{"compound": "cubic NiSbTe", "space_group": "P213, #198", "method": "DFT-r2SCAN", "bulk elastic modulus [GPa]": 87}
{"compound": "rhombohedral Ti2Al4C5", "space_group": "R-3m, #166", "method": "DFT-r2SCAN", "bulk elastic modulus [GPa]": 200}
{"compound": "La2O2Se", "space_group": "P-3m1", "method": "DFT-r2SCAN", "bulk elastic modulus [GPa]": 97}
{"compound": "PtIr7N16", "space_group": "P1", "method": "DFT-r2SCAN", "bulk elastic modulus [GPa]": 356}
{"compound": "trigonal Zr2N2S", "space_group": "P-3m1, #164", "method": "r2SCAN+rVV10", "bulk elastic modulus [GPa]": 172}
{"compound": "D019 Co3Pt", "space_group": "P63/mmc", "method": "DFT-r2SCAN", "bulk elastic modulus [GPa]": 229}
{"compound": "cubic LiBa4Sb3O12", "space_group": "Im-3m, #229", "method": "DFT-r2SCAN", "bulk elastic modulus [GPa]": 119}
{"compound": "triclinic Ba15HfZr4Ti12O48", "space_group": "P1, #1", "method": "DFT-r2SCAN", "bulk elastic modulus [GPa]": 129}
{"compound": "orthorhombic Ba2Pd10H", "space_group": "Cmm2, #35", "method": "DFT-r2SCAN", "bulk elastic modulus [GPa]": 108}
{"compound": "G-phase Nb6Ni16Si7", "method": "DFT-r2SCAN", "bulk elastic modulus [GPa]": 237}
{"compound": "LaBN2", "space_group": "P-1", "method": "DFT-r2SCAN", "bulk elastic modulus [GPa]": 128}
{"compound": "triclinic Cd15NiSi16N32", "space_group": "P1, #1", "method": "DFT-r2SCAN", "bulk elastic modulus [GPa]": 191}
{"compound": "cubic Ti2NbZn", "space_group": "Fm-3m, #225", "method": "DFT-r2SCAN", "bulk elastic modulus [GPa]": 107}
{"compound": "cubic IrHgIn3", "space_group": "Pm-3m, #221", "method": "DFT-r2SCAN", "bulk elastic modulus [GPa]": 67}
{"compound": "orthorhombic Ca2CuSi3", "space_group": "Fmmm, #69", "method": "DFT-r2SCAN", "bulk elastic modulus [GPa]": 73}
{"compound": "Ta2GaC MAX phase", "space_group": "P63/mmc, #194", "method": "r2SCAN+rVV10", "bulk elastic modulus [GPa]": 216}